DFT results

r2SCAN on r2SCAN+rVV10 geometries run on α-cristobalite SiO2(101) with 4.9 single silanols per nm², surface O atom (bonded to H and Si, and to Al of the adsorbate; donating an H bond to O; 0.2 Å below the adsorbate-free surface's top heavy atom) beside intact adsorbed Al2Me6, coverage 0.61 per nm² (remark: partly dissociated, with a bond stretched by over 18%) finished: net Bader charge of the oxygen atom in the ground state = -1.57 e, Q_Bader of O (final state, incl. core-hole charge) = -1.10 e
r2SCAN+rVV10 run on (001)-(2×1) surface of Si, clean away from the reaction site, reaction Cl* + H* → HCl(g) (recombinative desorption) at neighbouring atoms of two dimers in one row (Ge-Cl and Ge-H), 2.36 nm² surface cell finished: change in activation barrier due to zero-point energy = -0.07 eV
r2SCAN+rVV10 run on ZnO(10-10)-supported Ir_6 (clean surface, wurtzite phase), minimum-energy surface-parallel geometry (remark: the flat form isn't level) finished: smallest Ir-Ir separation within the cluster = 2.30 Å, distance to the nearest surface O atom = 2.00 Å, cluster charge by Bader (QTAIM) partitioning = 0.07 e, cluster-projected net spin moment, Hirshfeld scheme = 0.1 μB, cluster–support adhesion energy, E_adh (gas-phase cluster fixed in the adsorbed geometry as reference, positive for binding) = 7.98 eV
r2SCAN+rVV10//rev-vdW-DF2 run on surface reaction C2H5_ads → CH3CH_ads + H_ads on single-crystal Ru(10-11) (remark: not checked against measurements) finished: surface reaction energy ΔE, each adsorbate in its own cell = -0.56 eV
r2SCAN with HSE06 band edges run on gallium nitride, Ta_i (remark: a lower state may be missing; a further charge may be stable) finished: highest stable charge state = 5 e, lowest value of q among the stable charge states = 0.00 e
GGA-PBEsol run on a 2-atom W cluster on TiN(111), with a full layer of O in the places of the next N, and H on one O in three, unreacted with the surface (remark: the same calculation in r2SCAN+rVV10 missed its lab check; rests on an intact structure that is metastable against reacting with the surface; an idealized termination) finished: energy of the heaped or upright form less the flat-lying form = 0.16 eV
PBE0-D3(BJ) run on gaseous RuHF4 finished: d_Ru-H (central atom-ligand bond) = 1.555 Å, d_Ru-F (central atom-ligand bond) = 1.831 Å, intrinsic atomic orbital charge on the central Ru = 1.78 e, Q_Bader of the central Ru = 2.09 e
HSE06 ΔSCF on r2SCAN+rVV10 geometries run on bare monoclinic ZrO2(-111), Xe atom (bonded to Zr of the surface) of reacted XeF2 (split into Xe (on Zr) and 2 × F (on Zr)), coverage 0.75 per nm² (remark: its lab check passed, but had no case like this; other products may be lower) finished: EB(Xe 3d5/2) (adsorbate-free surface E_vac = 0, calibrated to one experimental line) = 675.71 eV
ωB97M-V without VV10//ωB97X-D3(BJ) run on gaseous Mo(tBu)F5, name: (tert-butyl)pentafluoromolybdenum (remark: not checked against measurements) finished: α_iso (static, electronic) = 15.0 Å3
binary-encounter-Bethe (BEB) theory on Hartree-Fock orbitals with an ωB97M-V threshold run on gaseous SiH3Et, name: ethylsilane (remark: not checked against measurements) finished: electron-impact total ionization cross section (TICS) at 12 eV = 0.139 Å², electron-impact total ionization cross section (TICS) at 15 eV = 1.09 Å², electron-impact total ionization cross section (TICS) at 20 eV = 3.44 Å², electron-impact total ionization cross section (TICS) at 30 eV = 6.87 Å², electron-impact total ionization cross section (TICS) at 50 eV = 9.43 Å², electron-impact total ionization cross section (TICS) at 70 eV = 9.83 Å²
rev-vdW-DF2//r2SCAN+rVV10 run on HBr adsorbed on AlN(0001), with NH2 on three in four of the top Al atoms and NH3 on the rest, coverage 1.00 per nm², intact (remark: not checked against measurements; the slab has an unscreened polarization field; at best metastable, as a reacted form is lower in r2SCAN+rVV10) finished: adsorption energy, negative when adsorption is favourable = -0.19 eV
rev-vdW-DF2//r2SCAN+rVV10 run on iPrOH adsorbed on Si(100)-(2×1), with one OH and one H on each dimer, and every OH on the same side of the row, non-dissociative adsorption, θ = 0.85 nm⁻² (remark: not checked against measurements) finished: adsorption energy, negative when adsorption is favourable = -0.83 eV